Simulation summary

According to HSE06, a pair made of a Mg substitutional on Zr and a N substitutional on O in m-zirconia (charge 0, spin 1/2, on the O site with 3 Zr at a mean 2.09 Å, about C1 symmetry, nucleus: Zr with 6 O at 2.05 to 2.31 Å and 1 N at 2.26 Å, 2.26 Å from the atom with the most spin) (remark: the isotropic part lacks core polarization) has an axial ⁹¹Zr hyperfine coupling b (A∥ = a + 2b) of 0.66 MHz.
According to r²SCAN on HSE06 geometries, a pair made of a Ca substitutional on Hf and a Zr substitutional on Hf in monoclinic hafnium oxide (charge -1, spin 1/2, about C1 symmetry, nucleus: Zr with 7 O at 1.95 to 2.30 Å, part of the defect, 3.83 Å from the atom with the most spin) (remark: this charge is never the stable one; the isotropic part lacks core polarization; in a test radical the isotropic part was over 25% off the all-electron value) has an axial ⁹¹Zr hyperfine coupling b (A∥ = a + 2b) of -0.09 MHz.
According to DD-PBE0 on HSE06 geometries, Sc on Hf's site in HfZrO4 (Pc) (polar orthorhombic phase, Hf and Zr in alternate (001) planes, charge +1, spin 1, about C1 symmetry, nucleus: Zr with 7 O at 2.10 to 2.24 Å, 2.16 Å from the atom with the most spin) (remark: a lower, rearranged state exists; the isotropic part lacks core polarization) has an axial ⁹¹Zr hyperfine coupling b (A∥ = a + 2b) of 0.27 MHz.
At the HSE06 level, a pair made of a C substitutional on Si and a Zr substitutional on Si in α-quartz silica (P3₂21, #154) (charge +1, spin 1/2, about C1 symmetry, nucleus: Zr with 4 O at 1.90 to 2.07 Å, part of the defect, 2.98 Å from the atom with the most spin) (remark: the isotropic part lacks core polarization) shows an axial ⁹¹Zr hyperfine coupling b (A∥ = a + 2b) of -0.08 MHz.
At the HSE06 level, a pair made of a Zr substitutional on Al and interstitial H in α-alumina (R3̄c, #167) (charge -1, spin 1/2, about C1 symmetry, nucleus: Zr with 1 H at 1.77 Å and 6 O at 2.07 to 2.22 Å, part of the defect and with the most spin) (remark: hardly checked against measurements for such a metal; the orbital term is left out, and may be large; the isotropic part lacks core polarization) shows an axial ⁹¹Zr hyperfine coupling b (A∥ = a + 2b) of 25.0 MHz.
According to r²SCAN on HSE06 geometries, a pair made of a F substitutional on O and a P substitutional on Si in ZrSiO₄ (zirconium silicate) (I4₁/amd, #141) (charge -1, spin 1/2, about C1 symmetry, nucleus: Zr with 7 O at 2.14 to 2.33 Å and 1 F at 2.18 Å, with the most spin) (remark: hardly checked against measurements for such a metal; this charge is never the stable one; the orbital term is left out, and may be large; the isotropic part lacks core polarization; in a test radical the isotropic part was over 25% off the all-electron value) has an axial ⁹¹Zr hyperfine coupling b (A∥ = a + 2b) of 9.75 MHz.